Simulation summary

1. zinc-blende indium monophosphide, C<sub>P</sub>, charge -1, no free-carrier scattering, 1e20 defects/cm³: r2SCAN + T-matrix and Boltzmann transport (remark: this method missed its lab check on dopants that give free carriers; the defect's scattering is probably a little low) mean defect-induced phonon scattering rate at 0.5 THz 0.0052 ns⁻¹, mean defect-induced phonon scattering rate at 1 THz 0.20 ns⁻¹, mean defect-induced phonon scattering rate at 1.5 THz 4.1 ns⁻¹, mean defect-induced phonon scattering rate at 2 THz 27 ns⁻¹, mean defect-induced phonon scattering rate at 3 THz 85 ns⁻¹
2. titanium disilicide (TiSi<sub>2</sub>) [Fddd, orthorhombic], vacancy-assisted Ag migration, on Si's site, paired with a vacancy of Si, axes a < b < c: RPBE on r2SCAN geometries (remark: not checked against measurements; activation energies built on it missed their lab check) in-plane migration barrier, (001) plane 1.03 eV, E<sub>m</sub> (3D), upper bound 1.17 eV, maximum saddle-point energy of the dopant-moving jumps, with the lowest dopant–vacancy pair as zero 0.79 eV
3. substitutional N at the O site in a-InGaZnO with In:Ga:Zn = 4:1:1, at an O site originally bonded to In at 2.04 Å, In at 2.09 Å, In at 2.12 Å, Fermi level at the conduction band minimum, against ½N2 and ½O2: DFT-HSE06 (remark: a learned potential made the glass; not checked against measurements, and a related check on crystals missed; a single hole may be bound too weakly; one site in one model) formation energy of the defect in the 0 charge state 4.60 eV
4. aqueous cleavage of the Si-O bond of Si(SiH3)3-OH (a cluster model of silicon) by HF2⁻, 3 further explicit waters, etchant at 1 mol/L, an alternative to the lowest path found, direct path with no adduct: LC-ωPBE-D3(BJ)/SMD//B3LYP-D4 (remark: this method missed its lab check) Δ‡G at 25 °C (greatest increase from the reactants or any preceding local minimum) 58.4 kJ mol⁻¹
5. metallic silver (Ag) [Fm-3m, cubic], bound vacancy–fluorine pair, F next to 12 Ag, including the vacancy's formation, F taken from F2 gas: RPBE on rescaled r2SCAN geometries (remark: not checked against measurements) E<sub>sol</sub> (no ZPE) -1.36 eV
6. amorphous Si<sub>40</sub>O<sub>70</sub> (SiOₓ, x = 1.75), reaction Si-O + HF → Si-F + H-O of one molecule with one Si-O bond, lowest found in a search over such bonds: r2SCAN on r2SCAN+rVV10 geometries (remark: the same calculation in r2SCAN+rVV10 missed its lab check on reaction energies; the glass is a bond-switching model) reaction energy ΔE referenced to the isolated molecule and the bare glass, negative if favorable -0.88 eV
7. otherwise H-covered GaN(0001), with one Mg atom in the nearest like top site that isn't bonded to the site, reaction NH3(g) + CH3* → NH2* + CH4(g) (exchange with a surface group; the molecule's H atom bonds to the surface group's C atom, and the rest of the molecule stays on the surface) at a surface Ga atom, H on three top atoms in four, a neighbouring Ga bears H, 1.05 nm² cell: rev-vdW-DF2//r2SCAN+rVV10 (remark: not checked against measurements; other bonds change too; the surface rearranged as it relaxed) energy of adsorption before reaction, with negative values for bound states -0.44 eV, reaction energy from separated reactants to separated products -0.57 eV, reaction energy ΔE, separated reactants → adsorbed products (before desorption) -0.64 eV, desorption energy of the volatile product 0.07 eV
8. reactant-side complex (gas-phase protolysis, Ga(CH<sub>3</sub>)<sub>3</sub> + CH<sub>3</sub>OH → Ga(CH<sub>3</sub>O)(CH<sub>3</sub>)<sub>2</sub> + CH<sub>4</sub>), singlet: ωB97X-D3(BJ) S − S(separated reactants) at 298 K and 1 bar -143.4 J/(mol K), overall charge on the first reactant's atoms by Hirshfeld (stockholder) partitioning -0.22 e
9. the reaction C2H2* → 2 CH* on Rh(111) precovered with 23.8 B per nm², 1.01 nm² cell: optB88-vdW//rev-vdW-DF2 (remark: the same calculation in rev-vdW-DF2 missed its lab check on clean surfaces' barriers; the layer has a lower arrangement that the search missed; the surface itself rearranges; counts from the reactant's rearranged layer; the top may be too high, as its layer is in a higher form than the reactant's) transition-state level on the energy profile, with the gas-phase reactant as zero -2.42 eV
10. diamond cubic elemental silicon, Mg<sub>Si</sub>, net spin 1 μB at charge -1 and 0 μB at charge -2: DFT-HSE06 (remark: from an extrapolated curve; such barriers missed their lab check, and real ones can be far lower) hole capture barrier E<sub>b</sub> (classical, CCD, initial charge state q = -2) 0.99 eV
11. FeSi-type ruthenium monosilicide, C<sub>Si</sub>, with the pure elements as reservoirs: rev-vdW-DF2 with HSE06 band edges (remark: an unsure finite-size correction; not checked against measurements) defect formation energy at mid-gap 3.57 eV, energetically most favorable charge state, Fermi level halfway between VBM and CBM 0.00 e
12. the gas-phase reaction Nb(NtBu)(NEt2)3 + NH3 → Nb(NtBu)(NH2)(NEt2)2 + HNEt2: ωB97M-V//PBE0-D3(BJ) (remark: not checked against measurements; the barrier from the reactants' complex may be much higher) single-step enthalpy barrier at 298 K from separated reactants 32.5 kJ mol⁻¹, one-step Gibbs free energy barrier at 298 K and 1 bar relative to the separated reactants 86 kJ mol⁻¹, one-step Gibbs free energy barrier at 500 K and 1 bar relative to the separated reactants 120 kJ mol⁻¹, one-step Gibbs free energy barrier at 700 K and 1 bar relative to the separated reactants 153 kJ mol⁻¹
13. SiH<sub>2</sub>Br<sub>2</sub>/MoSi<sub>2</sub>(110) (tetragonal phase, Mo/Si-terminated): rev-vdW-DF2 (remark: a pose with a barely broken bond is lower; some starts fell apart, so it may be short-lived) adsorption-induced change in zero-point energy -0.03 eV, net Bader charge of the adsorbate -0.60 e, ΔΦ<sub>ads</sub> at an area of 1.25 nm² per adsorbate 0.40 eV, highest harmonic vibrational frequency of the adsorbate 2128 cm-1
14. single water molecule incorporated molecularly or as two hydroxyl groups in melt-quenched amorphous InGaZnO<sub>4</sub> (270 K/ps), at a site beside a void where it rests at charge 0 as two hydroxyls, with O bonded to Ga at 2.04 Å, In at 2.15 Å, In at 2.27 Å, and O bonded to Zn at 2.00 Å, In at 2.22 Å, In at 2.35 Å, Fermi level at the conduction band minimum, against water vapour: DFT-HSE06 (remark: a learned potential made the glass; not checked against measurements, and a related check on crystals missed; without dispersion; one site in one model) formation energy of the defect in the 0 charge state -1.31 eV
15. polar orthorhombic (Pca21) HfO2 with Ca on 3.12% of the cation sites and compensating vacancies on 1.56% of the O sites, (001) film at -3% biaxial strain, one quasi-random Hf31CaO63 cell, uniform polarization reversal with oxygen crossing the cation planes, through Pbcm: r2SCAN+rVV10 (remark: this method missed its lab check; real films switch at far lower fields) forward-switching intrinsic E<sub>c</sub>, from the steepest gradient of the energy–polarization path 21.3 MV/cm, ideal coercive field from the steepest point of the switching energy profile, backward 20.2 MV/cm
16. YRh<sub>5</sub> [P6/mmm, hexagonal], r2SCAN structure: r2SCAN + spin-orbit coupling specific Sharvin conductance, (0001) plane 1.03 ×10¹⁵ S/m², specific Sharvin conductance, (10-10) plane 0.799 ×10¹⁵ S/m², specific Sharvin conductance, (11-20) plane 0.830 ×10¹⁵ S/m², specific Sharvin conductance, (10-11) plane 1.02 ×10¹⁵ S/m²